Simulation summary

Formula  Symmetry  System  Functional  Remark  Result  measured
CrHf4NbN6  P-3m1, No. 164  -  LDA  -  magnetic moment 0.14 μB/atom  -
NiCoO2  R-3m, No. 166  with the lattice vectors of PtCoO2  PBEsol  doubtful  density of states within about 0.2 eV of the Fermi level 0.787 states/eV per atom; spin polarisation near the Fermi level -7.35 %; largest spin moment on one atom 0.514 μB  -
spinel ZnGa2O4  Fd-3m  +3.6% uniaxial strain along [111]  PBEsol  -  energy relative to the unstrained cell 11.27 meV/atom; uniaxial stress, positive in tension 9.944 GPa  -
MgSnO3  R32, No. 155  +1.2% axial strain in the [11-20] direction  PET-OMat-S (machine-learned potential)  -  volume 11.8 Å³/atom  -
NiAs-type PtSn  P6_3/mmc, No. 194  -2% axial strain in the [11-20] direction  optB88-vdW  -  density of states within about 0.2 eV of the Fermi level 0.410 states/eV per atom; mean Fermi velocity 8.929 10⁵ m/s; energy relative to the unstrained cell 2.512 meV/atom; uniaxial stress, positive in tension -1.800 GPa  -
Mo2Se3Te  P3m1  -0.75% biaxial strain in the (0001) plane  PBE+D3(BJ)  -  strain normal to the (0001) plane 0.317 %  -
TlCu4Se3  P4/mmm, No. 123  -1% axial strain in the [001] direction  LDA  -  calculated band gap 0.00 eV  -
K2AgVSe4  Fddd  -  GLLB-SC  -  calculated band gap 1.72 eV  -
cubic perovskite CsPbBr3  -  -  PBE  -  calculated smallest direct gap 1.608 eV  -
HfTiSi4  Amm2, No. 38  +1.5% (001) biaxial strain  PBE  -  calculated band gap 0.00 eV  -
LiAgBrI  R3m, No. 160  -  PBE  -  formation energy -0.88 eV/atom  -
cubic Laves phase LaAl2  -  -  PET-OMAD-S (machine-learned potential)  -  shear modulus (Hill average) 31.59 GPa; Young's modulus (Hill average) 80.93 GPa; elastic constant C11 122.2 GPa; elastic constant C12 31.24 GPa; elastic constant C44 24.66 GPa; Poisson's ratio (Hill average) 0.281  C11 = 144 GPa
cubic Laves phase Au2Pb  -  -  r2SCAN  doubtful: differences from other cells or methods may come from unequal k-meshes, smearings or other settings  bulk modulus 95 GPa  -
Na3LiNi4F12  Pm  -  PBE+U  -  magnetic moment 0.00 μB/atom  -
NaInS2  Pna2_1, No. 33  -  SevenNet-l3i5 (machine-learned potential)  -  formation energy -0.88 eV/atom  -
Mg2TiSiO6  R3, No. 146  +1.6% (10-10) biaxial strain  PET-MAD-S 1.6 (machine-learned potential)  -  volume 9.7 Å³/atom  -